zincblende gallium arsenide in F-43m, -3% biaxial strain in the (001) plane by revPBE => strain energy Es 15.09 meV/atom, half-trace of the in-plane stress tensor (compression negative) -3.424 GPa
ZnSnAsSb in R3m, +2% uniaxial strain along [1-100] by PBEsol => strain energy Es 2.467 meV/atom, uniaxial stress σ (positive in tension) 1.446 GPa
tetragonal platinum(II) sulfide, -1.5% biaxial strain in the (100) plane by MACE-MPA-0 (machine-learned potential) => strain energy Es 6.708 meV/atom, half-trace of the in-plane stress tensor (compression negative) -3.815 GPa
ideal beta-cristobalite germania, +2% biaxial strain in the (110) plane by AM05 => strain energy Es 8.492 meV/atom, half-trace of the in-plane stress tensor (compression negative) 3.170 GPa
monoclinic AlB2N2P in Cm, +0.5% biaxial strain in the (001) plane by PBE+D3(BJ) => strain energy Es 0.374 meV/atom, half-trace of the in-plane stress tensor (compression negative) 1.089 GPa
tetragonal HgLa4Se8Zn in I-4, -2% biaxial strain in the (001) plane by PET-OMat-S (machine-learned potential) => strain energy Es 4.743 meV/atom, half-trace of the in-plane stress tensor (compression negative) -1.196 GPa
GeSb2S4, sheet, -0.5% biaxial strain in its plane by PET-MAD-S 1.6 (machine-learned potential) => strain energy Es 0.262 meV/atom, average in-plane stress (tensile positive) -0.467 N/m
trigonal MoS2Se2Ta in P3m1, +3% biaxial strain in the (0001) plane, other dimensions held by rev-vdW-DF2 => strain energy Es 25.66 meV/atom, half-trace of the in-plane stress tensor (compression negative) 6.425 GPa